First-principles data

| formula | symmetry | case | method | remark | result |
|---|---|---|---|---|---|
| isolated Ga adatom on Ir(111) | - | - | transition-state theory on r2SCAN+rVV10 | this method missed its lab check on barriers | per-path rate constant for hopping in the lowest-barrier direction at 25 °C 7.1e+09 s⁻¹; per-path rate constant for hopping in the lowest-barrier direction at 100 °C 2.3e+10 s⁻¹; per-path rate constant for hopping in the lowest-barrier direction at 250 °C 8.8e+10 s⁻¹ |
| Mo(110)-(2×1)-O, 0.5 ML O in threefold hollow sites | - | one impact of a neutral 50 eV Ar atom, θ = 0°, impact point 0.1 Å from the topmost atom, O, trajectory 0.10 Å from O sitting 1.1 Å above the top and 1.65 Å from top-level Mo, T = 0 K, depth measured downward from the host's top atom, negative above it | r2SCAN molecular dynamics | one trajectory, not a mean | slab KE at t = 0.8 fs 0.00 eV; slab KE at t = 5 fs 0.00 eV; slab KE at t = 9.2 fs 0.03 eV; slab KE at t = 13.6 fs 1.05 eV; slab KE at t = 17.7 fs 7.05 eV; slab KE at t = 20 fs 15.27 eV |
| an N dangling bond (backed by three Ga) with Se in place of the N near the interface of SiO2 on the polar faces of GaN | - | 1.1 Å into the GaN from interface 2, the N face, (000-1), of GaN against SiO2 | TASK | one site in one model; shallow levels aren't counted | stable charge state for E_F from E_V to E_C in GaN 0.00 e |
| interstitial hydrogen in amorphous gallium tin oxide (Ga:Sn = 1:1) | - | site-averaged | HISS + transition-state theory with r2SCAN prefactors | a learned potential made the glass; not checked against measurements; only 5 of 12 sites gave a value | common logarithm of the jump frequency in s⁻¹, lowest-barrier step from H on a metal to a hydroxyl group, charge -1, 100 °C 1.5; common logarithm of the jump frequency in s⁻¹, lowest-barrier step from H on a metal to a hydroxyl group, charge -1, 250 °C 4.9; common logarithm of the jump frequency in s⁻¹, lowest-barrier step from H on a metal to a hydroxyl group, charge -1, 400 °C 6.8 |
| organosilicate glass (SiCOH) with CH2 as a quarter of its bridges (modelled as Si32C16O48H32) | - | reaction Si-C + CH3OH → Si-OCH3 + H-C of one molecule with one Si-C bond, at one 1.86 Å bond picked for a low transition state, with the attacked Si bonded to 3 O and 1 C, and the leaving C to 2 H and 2 Si at angles of 110°, 110° and 112° to the bond, before the molecule comes | r2SCAN+rVV10 | the glass is a bond-switching model | Bader effective charge of the Si being attacked 3.14 e; atoms-in-molecules (AIM) net charge of the leaving carbon -1.50 e |
| hydroxylated anatase TiO2(001) with 4.7×10¹⁴ cm⁻² terminal OH groups | - | reaction O-H* + O-Ti(OH)3* → (O)2Ti(OH)2* + H2O (condensation; following O-H* + TiCl4 → O-TiCl3* + HCl and then O-TiCl3* + H2O → O-TiCl2(OH)* + HCl and then O-TiCl2(OH)* + H2O → O-TiCl(OH)2* + HCl and then O-TiCl(OH)2* + H2O → O-Ti(OH)3* + HCl; the grafted Ti is bonded to two O of the surface), surface supercell of 1.28 nm² | RPBE//r2SCAN+rVV10 | not checked against measurements | barrier height 0.46 eV; reverse barrier height with respect to the products in their adsorbed state 0.06 eV |
| ferroelectric orthorhombic (Pca2_1) Hf0.5Zr0.5O2(001) sandwiched between RuAl(110) electrodes under short-circuit conditions | - | film 8 cation planes thick, ordered alloy, RuAl (CsCl type) coherently strained to the film, abrupt single-domain model, polarization relative to cubic fluorite, top interface with 1/2 N added per outermost cation, polarized toward the top interface | RPBE on r2SCAN+rVV10 geometries | not checked against measurements | out-of-plane electric field E_z inside the film (negative if antiparallel to P) -1.0 MV/cm |
| tetragonal barium titanium oxide | P4mm, tetragonal | calcium substitutional on barium, growth conditions chosen to minimise the dopant's formation energy, chemical potentials of -5.34 eV (Ca) and -5.14 eV (Ba) referenced to the elements | r2SCAN with HSE06 band edges | the perfect host is probably unstable at 0 K; not checked against measurements | defect formation energy ΔH_D,q (q = +2, E_F = E_V) -0.43 eV; defect formation energy ΔH_D,q (q = 0, E_F = E_V) 0.44 eV; E_form (E_F at midgap) 0.44 eV |